Formula, Case, Theory, Remark, BE(Cu 2p3/2) relative to the Fermi edge with single-line experimental calibration [eV], Cu 2p3/2 binding energy shift relative to the substrate peak [eV]
bare Cu(111), "surface Cu atom (bonded to 9 Cu, and to 2 C of the adsorbate; level with the adsorbate-free surface's top heavy atom) beside intact adsorbed hexafluorobutadiene, coverage 1.14 per nm²", RPBE ΔSCF on r2SCAN+rVV10 geometries, "its lab check passed, but had no case like this", 932.69, -0.12